Computed values

At the PET-MAD-S 1.6 (machine-learned potential) level, ScNbMo₂ (P2/m) shows a shear modulus (Hill average) of 63.46 GPa, a Young's modulus (Hill average) of 167.4 GPa, a Poisson's ratio (Hill average) of 0.319, a longitudinal speed of sound in a polycrystal of 5.497 km/s, a transverse speed of sound in a polycrystal of 2.836 km/s and an elastic Debye temperature of 365.2 K.
At the r2SCAN+rVV10 level, WMo3Se8 (Pmm2) shows an energy of formation of -0.72 eV/atom.
At the EAM (force field) level, Fe2PdNi (P3m1) shows a lowest optical phonon at the zone centre (negative if imaginary) of 64.53 cm⁻¹.
At the LDA level, sinoite (disilicon dinitride oxide) shows a lowest optical phonon at the zone centre (negative if imaginary) of 178.0 cm⁻¹.